[HISS] Li2CaBr4(1 1 0) surface (C2/m, #12), film thickness 16.2 Å: theoretical band-gap energy = 6.16 eV